First-principles data

When dugganite-type Mn3Pb3P2TeO14 is calculated with DFT-r2SCAN (remark: not the ground state), the maximum local spin moment is 4.208 Bohr magnetons. We ran DFT-r2SCAN on Co7AlSi8 (space group P1) (close dopant pair) and found that its E_int of the pair (< 0 for attraction) is 0.151 eV. We ran MS-PBEl on chalcopyrite zinc tin arsenide and found that its calculated energy separation between the highest filled and lowest empty states is 0.078 eV. When the (10-11) facet of Ni6MgGe6 (space group P6/mmm) (slab thickness = 11.4 Å) is calculated with DFT-r2SCAN, the electronic density of states near the Fermi level (within about 0.2 eV) is 0.460 states/eV per atom.